cubic NiF₃ in No. 221 | MACE-MPA-0 (machine-learned potential) | Voigt–Reuss–Hill shear modulus: 34.30 GPa | aggregate Young's modulus Y (VRH): 83.66 GPa | C11: 135.5 GPa | C12: 6.85 GPa | C44: 21.88 GPa | Poisson's ratio from the Hill-averaged bulk and shear moduli: 0.220
hexagonal CuNiSrSi in No. 186 | MACE-MPA-0 (machine-learned potential) | Voigt–Reuss–Hill shear modulus: 32.43 GPa | aggregate Young's modulus Y (VRH): 83.30 GPa | C11: 168.1 GPa | C12: 62.99 GPa | C13: 17.50 GPa | C33: 91.03 GPa
cubic SnCaS₂ in No. 227 | PET-OMat-S+D3(BJ) (machine-learned potential) | Voigt–Reuss–Hill shear modulus: 33.04 GPa | aggregate Young's modulus Y (VRH): 83.40 GPa | frequency of the highest optical mode at Γ in the computed cell: 240.4 cm-1 | energy per atom referenced to the P4/mmm atomic arrangement: 35.85 meV/atom | Poisson's ratio from the Hill-averaged bulk and shear moduli: 0.262 | aggregate compressional wave velocity VP: 5.118 km s⁻¹
tetragonal NbVCrN₃ in No. 107 | SevenNet-0 (machine-learned potential) (remark: doubtful: it relaxed to a cell whose proportions differ from the given one's by over 8%) | Voigt–Reuss–Hill shear modulus: 69.48 GPa | aggregate Young's modulus Y (VRH): 192.1 GPa | C11: 391.3 GPa | C12: 251.2 GPa | C13: 219.7 GPa | C33: 311.8 GPa
hexagonal Ne in No. 194, at 1.5 GPa | r2SCAN+D3(BJ) | Voigt–Reuss–Hill shear modulus: 5.72 GPa | aggregate Young's modulus Y (VRH): 15.03 GPa | C11: 21.75 GPa | C12: 10.96 GPa | C13: 7.81 GPa
tetragonal HfCdN₂ in No. 141 | WC | Voigt–Reuss–Hill shear modulus: 93.19 GPa | aggregate Young's modulus Y (VRH): 240.6 GPa | C11: 349.2 GPa | C12: 175.9 GPa | C13: 133.1 GPa
rhombohedral ScAsO₃ in No. 160 | MACE-MPA-0 (machine-learned potential) | Voigt–Reuss–Hill shear modulus: 33.81 GPa | aggregate Young's modulus Y (VRH): 89.07 GPa | C11: 172.1 GPa | C12: 87.16 GPa | C13: 43.53 GPa | C33: 93.08 GPa
tetragonal CuHfSi₂ in No. 129 | SevenNet-l3i5 (machine-learned potential) | Voigt–Reuss–Hill shear modulus: 67.79 GPa | aggregate Young's modulus Y (VRH): 175.8 GPa | C11: 221.0 GPa | C12: 125.0 GPa | C13: 105.2 GPa | C33: 191.3 GPa
MgAu5P in P4/mmm | SevenNet-l3i5 (machine-learned potential) | Voigt–Reuss–Hill shear modulus: 12.16 GPa | aggregate Young's modulus Y (VRH): 35.13 GPa | C11: 134.6 GPa | C12: 97.98 GPa | C13: 91.63 GPa | C33: 116.6 GPa
trigonal LaCaNaBr₆ in No. 143 | MACE-MPA-0 (machine-learned potential) | Voigt–Reuss–Hill shear modulus: 11.94 GPa | aggregate Young's modulus Y (VRH): 31.76 GPa | C11: 43.64 GPa | C12: 21.04 GPa | C13: 27.40 GPa | C33: 41.12 GPa
tetragonal Li₂MgSiTe₄ in No. 121 | PET-OMat-S+D3(BJ) (machine-learned potential) | Voigt–Reuss–Hill shear modulus: 12.93 GPa | aggregate Young's modulus Y (VRH): 34.31 GPa | C11: 46.15 GPa | C12: 31.24 GPa | C13: 25.30 GPa | C33: 42.69 GPa
monoclinic NiCu₂Co₃ in No. 12 | EAM (force field) | Voigt–Reuss–Hill shear modulus: 66.36 GPa | aggregate Young's modulus Y (VRH): 174.9 GPa | Poisson's ratio from the Hill-averaged bulk and shear moduli: 0.318 | aggregate compressional wave velocity VP: 5.288 km s⁻¹ | speed of sound (shear waves, polycrystal): 2.733 km s⁻¹ | Debye temperature (elastic): 406.0 K